DFT results

Q: What does HSE06 give for In on Si's site next to interstitial Co in diamond cubic Si [Fd-3m] (charge 0, spin 1, about C3v symmetry, nucleus: Si with 4 Si at 2.34 to 2.37 Å, 4.53 Å from the atom with the most spin, mean of 6 alike) (remark: the isotropic part lacks core polarization)?
A: The ²⁹Si principal hyperfine coupling constant (smallest in magnitude) is -3.88 MHz, the ²⁹Si hyperfine parameter A2 (principal values ordered by magnitude) is -4.09 MHz and the largest-magnitude principal value of the ²⁹Si hyperfine tensor is -5.30 MHz.

Q: What does HSE06 give for As on Si's site next to F on C's site in 4H-SiC [P63mc] (4H polytype, charge +1, spin 1/2, on the hexagonal site of Si and the quasi-cubic site of C, about C1 symmetry, nucleus: Si with 3 C at 1.86 to 1.88 Å, with the most spin) (remark: the isotropic part lacks core polarization)?
A: The ²⁹Si principal hyperfine coupling constant (smallest in magnitude) is -347 MHz, the ²⁹Si hyperfine parameter A2 (principal values ordered by magnitude) is -348 MHz and the largest-magnitude principal value of the ²⁹Si hyperfine tensor is -529 MHz.

Q: What does HSE06 give for the Si–Ti complex (SiN–TiSi) in β-silicon nitride (charge +3, spin 1, on the N site with 3 Si at a mean 1.74 Å, about Cs symmetry, nucleus: Si with 4 N at 1.70 to 1.79 Å, 3.13 Å from the atom with the most spin, mean of 2 alike) (remark: the isotropic part lacks core polarization)?
A: The ²⁹Si principal hyperfine coupling constant (smallest in magnitude) is -1.58 MHz, the ²⁹Si hyperfine parameter A2 (principal values ordered by magnitude) is -1.60 MHz and the largest-magnitude principal value of the ²⁹Si hyperfine tensor is -2.93 MHz.

Task: estimate the HSE06 result for the F–P complex (FO–PSi) in disilicon dinitride oxide [Cmc2_1, no. 36] (charge -1, spin 1/2, about C1 symmetry, nucleus: Si with 1 O at 1.62 Å, 3 N at 1.71 to 1.74 Å and 1 P at 2.49 Å, 2.49 Å from the atom with the most spin) (remark: this charge is never the stable one; the isotropic part lacks core polarization).
Answer: ²⁹Si principal hyperfine coupling constant (smallest in magnitude) -8.04 MHz, ²⁹Si hyperfine parameter A2 (principal values ordered by magnitude) 11.6 MHz and largest-magnitude principal value of the ²⁹Si hyperfine tensor 12.3 MHz